Calculated properties

transition-state theory on HSE06-D3(BJ)//r2SCAN+rVV10 gives the reaction SiHCl3(g) + H* → SiHCl2* + HCl(g) (exchange with a surface group; the molecule's Si atom gives one of its own H atoms to the leaving group, and takes the surface's) at a surface Sn atom next to Ge on Ge(001) surface with a 2×1 surface unit cell and H termination (slab model with a 2.56 nm² lateral cell) (remark: not checked against measurements) a log₁₀ of the rate of crossing the barrier from the gas, per free site, in s⁻¹, at p = 1 Torr and T = 300 °C of -9.0, a log₁₀ of the rate of crossing the barrier from the gas, per free site, in s⁻¹, at p = 1 Torr and T = 400 °C of -7.3, a log₁₀ of the rate of crossing the barrier from the gas, per free site, in s⁻¹, at p = 1 Torr and T = 500 °C of -6.0, a lg(k/s⁻¹), intermediate → TS, at 300 °C of -2.0, a lg(k/s⁻¹), intermediate → TS, at 400 °C of 0.1 and a lg(k/s⁻¹), intermediate → TS, at 500 °C of 1.8. HSE06 (relaxed in HSE06) gives O_i defect in amorphous In-Ga-Zn oxide, cation ratio In:Ga:Zn = 2:1:1 (at a site where it rests at charge 0 as a peroxide ion, with O bonded to In at 2.18 Å, Ga at 2.19 Å, In at 2.24 Å, and O bonded to In at 2.11 Å, Fermi level at the conduction band minimum, against ½O2) (remark: a learned potential made the glass; not checked against measurements, and a related check on crystals missed; one site in one model; a lower form of another sort isn't counted) an energy of formation for charge state -1 of 0.72 eV. harmonic transition-state theory on rev-vdW-DF2 predicts that the reaction ZrCp2* + H* → Zr(Cp)* + CpH* on Al-terminated D023-ZrAl3(110) (remark: this method missed its lab check on barriers; the path may rise further; only an estimate, as no saddle converged) has a log10 of the forward rate coefficient in s⁻¹ per surface site at 200 °C, for unit coverages of the reactants of -1.5, a log10 of the forward rate coefficient in s⁻¹ per surface site at 300 °C, for unit coverages of the reactants of 1.0, a log10 of the forward rate coefficient in s⁻¹ per surface site at 400 °C, for unit coverages of the reactants of 2.7 and a log10 of the reverse reaction rate per site in s⁻¹ at unit coverages and 300 °C of 0.3. DFT-PBEsol gives an isolated V atom on a single MoTe2 layer (remark: the same calculation in r2SCAN+rVV10 missed its lab check on barriers; a closer site of lower spin may have been missed) a hopping barrier along the easiest diffusion direction of 0.615 eV. RPBE on r2SCAN geometries gives the nitrogen recoil atom in boron nitride (BN) (hexagonal BN structure, atom with 3 B neighbours, 192 atoms at 0 K, lattice from r2SCAN+rVV10, recoil direction [0 -1 1 0.32] (63° from a bond), passing 1.2 Å from the B atom 2.6 Å along the path, one run with a 24.8 eV recoil) (remark: not checked against measurements) a trajectory's peak potential energy above that of the defect-free crystal of 19.08 eV. r2SCAN+rVV10 predicts that a single Ag atom adsorbed on clean TaC(100) (remark: this method missed its lab check on barriers) has a hopping barrier along the easiest diffusion direction of 0.069 eV. DFT-r2SCAN predicts that an O atom (bonded to 3 Ga at 1.84 to 1.94 Å) (the 3rd highest in coupling of 3 such) in amorphous Ga2O3 (pristine, quenched model 7) (remark: such values missed their lab check; a learned potential made the glass) has an electric quadrupole coupling constant C_Q of the O-17 nucleus of 4.45 MHz and an asymmetry parameter η of the electric field gradient tensor of 0.52. DFT-r2SCAN predicts that Ti-doped monoclinic Hf0.5Zr0.5O2 (P21/c) with 12.5% of cation sites substituted (lattice-matched to the polar phase's (111) plane under -2% biaxial strain, own minimum-energy orientation, cation disorder from a single Hf14Zr14Ti4O64 SQS) (remark: not checked against measurements; the monoclinic phase is strongly distorted) has a relative energy (polar Pca2_1 film = 0) of -24.9 meV per formula unit. r2SCAN+rVV10//rev-vdW-DF2 gives the reaction Al(C2H5)3* → Al(C2H5)2* + C2H5* on Al-terminated θ-CuAl2(001) precovered with 2.2 hfac per nm² (1.83 nm² cell, hfac: hexafluoroacetylacetonate) (remark: the same calculation in rev-vdW-DF2 missed its lab check on clean surfaces' barriers; the layer rearranges into a lower form than its reference; the barrier may be too high, as the path starts above the reactants' lowest state; the surface itself rearranges; counts from the reactant's rearranged layer; the top may be too high, as its layer is in a higher form than the reactant's; the search may have missed a lower arrangement of the layer; only an estimate, as no saddle converged) a barrier height from the adsorbed reactant to the transition state of 0.35 eV. TASK on r2SCAN geometries gives bulk BP (F-43m) in which 1.56% of the boron sites are occupied by beryllium (impurity density 6.7×10²⁰ cm⁻³) (non-SOC calculation, ordered array of neutral impurities, host at its undoped r2SCAN lattice constants) (remark: not checked against measurements) a Fermi-surface band velocity as a fraction of the undoped band's, corrected for folding by the dopant superlattice of 0.97, a Fermi-surface spectral weight of the unfolded band of 91 %, a Be character of the band at the Fermi surface of 2.2 % and a fraction of the band on the replaced host atom prior to doping, at the Fermi surface of 0.7 %. r2SCAN-D4//ωB97X-D3(BJ) gives the gas-phase reaction Si(OCH3)3(CH2CH2CH3) + Si(OH)(OSiH3)3 → Si(OH)(OCH3)2(CH2CH2CH3) + Si(OCH3)(OSiH3)3 (second reactant: a molecular model of a lone silanol; surface modeled: silica) (remark: not checked against measurements) a ΔH_rxn at 298 K of -5.6 kJ mol⁻¹. DFT-r2SCAN predicts that substitutional Ta on the Si site at the Si-core 30° Shockley partial in the basal plane of silicon carbide (SiC) (P63mc) (4H polytype, Burgers vector 1/3⟨1-100⟩, line along ⟨11-20⟩, glide plane (0001), core structure: glide set, with its core atoms paired along the line, one defect per 12.3 Å of line) has a Ta nearest-neighbour distance at the dislocation core (q = +1) of 2.00 Å, a Löwdin charge on Ta at the dislocation core in charge state +1 of 1.26 e, a distance r from the core center, most stable site, charge state +1 of 2.6 Å and an excess Voronoi volume of its most stable site in the clean dislocation core, for charge state +1 of 3.3 %. harmonic transition-state theory on rev-vdW-DF2 predicts that CH3OH(ads) → CH3(ads) + OH(ads) on ethylbenzene-precovered Mo(110) (1.7 PhEt per nm²) (1.75 nm² cell, PhEt: ethylbenzene) (remark: this method missed its lab check on clean surfaces' barriers; the search may have missed a lower arrangement of the layer) has a log10(kf/s⁻¹) at 200 °C of 3.7, a log10(kf/s⁻¹) at 300 °C of 5.5, a log10(kf/s⁻¹) at 400 °C of 6.7, a log10 of the reverse reaction rate per site in s⁻¹ at unit coverages and 300 °C of -11.8 and a base-10 logarithm of the reaction probability per incident gas molecule at 300 °C, if not blocked by the layer of -5.5. DFT-r2SCAN predicts that a pair made of a C-for-As substitution and a Te-for-As substitution (C_As–Te_As) in ZB gallium(III) arsenide (charge 0, Cs symmetry, local vibrational mode: the 2nd highest of 3) has a harmonic wavenumber ν̃ of 564 cm-1, a harmonic wavenumber for a supercell of 64 lattice sites with single-k-point sampling of 574 cm-1 and a vibrational frequency in the harmonic approximation with the defect's C labelled as ¹³C rather than ¹²C of 543 cm-1. r2SCAN on PBEsol geometries gives Hf replacing W at a ⟨100⟩ dislocation of edge character in tungsten (W) (Im-3m) (dislocation with b = ⟨100⟩ lying along ⟨011⟩ in the (011) slip plane, defect–image distance 8.9 Å along the line) (remark: this method missed its lab check) a dislocation binding energy Eb (Eb > 0 means attraction) of 1.22 eV. r2SCAN + T-matrix and Boltzmann transport predicts that N on O's site in wurtzite ZnO (P63mc) (charge +1, 2 unpaired electrons, no free-carrier scattering, 1e20 defects/cm³, averaged over directions) (remark: this method missed its lab check on dopants that give free carriers; the defect's scattering is probably a little low; leaves out scattering by the defect's spin or reorientation; sensitive to a small gap between the defect's levels) has a drop in κ_lat at T = 300 K of 29 % and a 1/κ_defective − 1/κ_pristine at 300 K of 8.4 m K/kW. r2SCAN+rVV10 gives a slab model of the orthorhombic Pbcn Hf0.5Zr0.5O2 (111) surface (free-standing, 5 cation layers) (hkl for a 4.9 × 5.7 × 5.2 Å cell, Hf/Zr planes alternating, 2 × (O → 2 F) per face per 48 Å²) (remark: not checked against measurements) a mean bond length of F bound to 1 cation (at the face with the higher vacuum level) of 1.90 Å, a mean Bader charge of F bound to 1 cation (at the face with the higher vacuum level) of -0.68 e, an average bond length of 2-fold coordinated F at the surface with the higher vacuum level of 2.12 Å, a mean QTAIM charge of F coordinated by 2 cations at the surface with the higher vacuum level of -0.76 e, an average bond length of 2-fold coordinated O at the surface with the higher vacuum level of 1.97 Å and a mean QTAIM charge of O coordinated by 2 cations at the surface with the higher vacuum level of -1.25 e. DD-PBE0 on HSE06 geometries predicts that a pair made of substitutional N and O in an interstitial position (N_Ge–O_i) in diamond-cubic germanium (at the measured lattice, charge 0, spin 1/2, about C1 symmetry, nucleus: N with 3 Ge at 1.92 to 1.97 Å, part of the defect, 3.03 Å from the atom with the most spin) has an isotropic part of the nitrogen-14 hyperfine tensor of 39.2 MHz, a ¹⁴N anisotropic hyperfine constant b (A∥ = a + 2b) of 3.60 MHz, a ¹⁴N nuclear quadrupole coupling constant of -3.40 MHz and a site spin magnetisation (Voronoi-cell integration) of 0.093 electrons. r2SCAN with half a core hole predicts that an O atom (neighbours Ga at 1.80 Å (which has 4 O), Zn at 1.91 Å (4 O), Zn at 1.92 Å (5 O); 3.78 Å from the defect) at an O vacancy (charge 0; the missing O was bonded to 2 Ga and 1 Zn; nearest metals Ga at 1.0 Å, Ga at 2.0 Å, Zn at 2.4 Å, Zn at 3.1 Å and Zn at 3.6 Å) in non-crystalline In–Ga–Zn oxide with [In]:[Ga]:[Zn] = 1:3:6 (1 eV line broadening, absolute energy scale set by the measured peak of ZnO) (remark: not checked against measurements; a learned potential made the glass) has an O K-edge absorption cross section at the 1st of 2 peaks of 1.40 Mb and an oxygen K-edge photoabsorption cross section at peak 2 of 2 of 0.41 Mb. binary-encounter-Bethe (BEB) theory on Hartree-Fock orbitals with an ωB97M-V threshold predicts that gaseous Co(NO) (name: nitrosylcobalt) (remark: not checked against measurements; its ionization threshold is unsure; Hartree-Fock's electronic state differs from DFT's, so it's rougher; a ground state's spin is unsure; spin-contaminated; lacks the spin-orbit correction) has a total electron-impact ionization cross section Q_ion(8 eV) of 0.0379 Å², a total electron-impact ionization cross section Q_ion(10 eV) of 0.449 Å², a total electron-impact ionization cross section Q_ion(12 eV) of 0.969 Å², a total electron-impact ionization cross section Q_ion(15 eV) of 1.75 Å², a total electron-impact ionization cross section Q_ion(20 eV) of 2.91 Å² and a total electron-impact ionization cross section Q_ion(30 eV) of 4.70 Å². DFT-r2SCAN gives interstitial-type H defect near the boundary of non-crystalline HfO2 on non-crystalline SiO2 (z = 0.8 Å into a-HfO2 (z = 0 at interface 1), nearest bonded atoms 1 O at q = +1 and 2 Hf at q = -1, εF = ε_VBM of a-HfO2, μ set by molecular H2) (remark: one site in one model; not checked against measurements) a formation energy for a defect charge of +1 of -2.16 eV and a formation energy for a defect charge of -1 of 3.46 eV. r2SCAN+rVV10 predicts that interstitial Ti in Mg3CdTe4 (P-43m) (an ordered alloy) (remark: the spin is unsure; a lower state may be missing) has a number of unpaired electrons (q = +3) of 1, a number of unpaired electrons (q = +2) of 2, a number of unpaired electrons (q = +1) of 3, a number of unpaired electrons (q = 0) of 2, a Ti site-projected magnetic moment inside the PAW augmentation sphere, defect charge +3 of 0.94 Bohr magnetons and a Ti site-projected magnetic moment inside the PAW augmentation sphere, defect charge +2 of 1.63 Bohr magnetons. optB88-vdW on rev-vdW-DF2 geometries gives an ordered monolayer of C6H6O (R-OH → RO* + H*, R = phenyl, H* on a surface anion) on clean rutile SnO2 (110) surface (molecular coverage 3.11 nm⁻², 2 per periodic cell) (remark: this kind of calculation missed its lab check; sensitive to the slab's thickness; such changes were mostly too negative) a coating-induced vacuum level shift without band bending of -1.25 eV. transition-state theory on r2SCAN+rVV10 predicts that the reaction Y-O-H* + SiH3(NiPr2) → Y-O-SiH3* + HNiPr2 (next cycle's ligand exchange; following O-H* + YCp3 → O-Y(C5H5)2* + CpH and then O-Y(C5H5)2* + H2O → O-Y(C5H5)(OH)* + CpH and then O-Y(C5H5)(OH)* + H2O → O-Y(OH)2* + CpH; the grafted Y is bonded to three O and one OH of the surface) on (101) face of α-cristobalite (SiO2) bearing 4.9 single silanols (≡Si–OH) per square nanometre (simulation box cross-sectional area: 1.63 nm2) (remark: this method missed its lab check on barriers; a barrierless path may exist; a surface group had already gained or lost an atom, unlike in the equation; the reference surface relaxed to a lower form; the starting fragment isn't quite the equation's) has a log10 of the rate constant (s⁻¹) for reaction from the adsorbed state at 100 °C of 6.8, a log10 of the rate constant (s⁻¹) for reaction from the adsorbed state at 200 °C of 8.2, a log10 of the rate constant (s⁻¹) for reaction from the adsorbed state at 300 °C of 9.0 and a log10 of the rate constant (s⁻¹) for reaction from the adsorbed state at 400 °C of 9.6. r2SCAN+rVV10 predicts that polar orthorhombic Hf0.5Zr0.5O2 (No. 29) with 3.12% of the anions replaced by C and 3.12% of the O sites vacant to balance charge (fully relaxed at zero stress, one Hf16Zr16C2O60 special quasirandom structure, uniform switching path that exchanges the polar and spacer layers) has a transition-state cell volume normalized per cation site of 33.81 Å^3 and a calculated energy band gap (at the transition state) of 2.56 eV. r2SCAN+rVV10 gives the etch step NF3(g) → 2 F (each on 3 Ta) + NF (on 3 Ta) (NF3 breaking its N-F bond) on Ta-terminated θ-TaN(0001) slab, bare (periodic surface cell, 0.89 nm² in area) (remark: the surface is metastable, as it has a lower form) an interatomic F-N distance in the activated complex (bond cleaved by the reaction) of 1.51 Å and a ν_imag of the transition state (lower bound) of 355 cm-1. DFT-PBEsol predicts that the band of the twist of NH2 bonded to Hf and Si (mixed with the rock of NH2 bonded to Hf and Si; the lower in wavenumber of 2 such; one mode per cell) at the reacting site before the step N-HfCl(NH2)2* + NH3 → N-Hf(NH2)3* + HCl (earlier: HfCl4 binds at N-H and loses Cl as HCl, then NH3 replaces the grafted group's Cl with NH2, releasing HCl (twice)) on NH2/NH-terminated β-Si3N4(0001) (6.0 NH2 nm⁻², 6.0 NH nm⁻²) (computational cell 1.5 nm² in area) (remark: not checked against measurements) has an absolute IR intensity A per cell (E-field perpendicular to the surface) of 0.7 km/mol. RPBE//rev-vdW-DF2 gives the reaction AlH(CH3)I* → AlHI* + CH3* on Al/Cu-terminated η2-CuAl(001) (axes b < c < a) a barrier height from the adsorbed reactant to the transition state of 0.75 eV and a transition-state energy referenced to the vapor-phase reactant of -0.69 eV. rev-vdW-DF2 gives the band of the antisymmetric C-H stretch of CH3 bonded to N (mixed with the symmetric C-H stretch of CH3 bonded to N; the lower in wavenumber of 2 such; 6 modes per cell) at the reacting site after the step Hf(NMe2)4 → Hf(NMe2)3* + NMe2* on clean (111) surface of aluminum (computational cell 1.1 nm² in area) (remark: the product may have lower forms) a mean length of the bonds involved in the stretch of 1.112 Å. rev-vdW-DF2 predicts that the band of the Ru-O stretch of O bonded to Mo and Ru (mixed with the Mo-Cl stretch of Cl bonded to Mo; the higher in wavenumber of 2 such; one mode per cell) at the reacting site before the step MoO2Cl* → MoO2* + Cl* (earlier: MoO2Cl2 dissociates at its bond to Cl) on clean (0001) surface of ruthenium (computational cell 1.0 nm² in area) (remark: such values missed their lab check in r2SCAN+rVV10) has a band position (harmonic approximation) of 418 cm-1. DFT-r2SCAN predicts that Rh migration by the vacancy mechanism in Ru2Al3 (I4/mmm) (on Ru's site, paired with a vacancy of Ru) has a q_Bader(Rh) at the transition state of -2.74 e, a magnetic moment of Rh at the transition state of 0 Bohr magnetons, a relaxation volume ΔV_rel at the transition state of 3.4 Å^3, a minimum Rh-Al distance at the transition state of 2.51 Å and a minimum Rh-Ru distance at the transition state of 3.02 Å. ωB97X-D3(BJ) gives the transition state for the gas-phase protolysis reaction Al(C2H5)2Cl + HCl → Al(C2H5)Cl2 + C2H6 (singlet PES) an unsigned imaginary frequency νi of 670 cm-1 and a net charge of the first reactant fragment from Hirshfeld population analysis of -0.07 e.